Computed values

Crystal; Space group; System; Method; Work function [eV]
Ni6SnTe2 (nickel tin telluride); I4mm; (100)-oriented surface, 5.6 Å thick layer; r2SCAN+SOC; 4.6